Calculated properties

Co_6 supported on non-terminated Si(100) with a p(2×2) buckled-dimer structure (lowest-energy structure found, unreacted with the surface) was studied in r2SCAN+rVV10 (remark: this method missed its lab check; an atom lies within the surface; the intact adatom is only metastable; a larger cell may hold a lower, longer shape; rests on an intact structure that is metastable against reacting with the surface; its magnetic state differs between methods), where its energy gain per atom on clustering of isolated adatoms (positive if clustering is favorable) equals 0.51 eV and its energy cost of splitting off one atom as an isolated adatom equals 0.78 eV.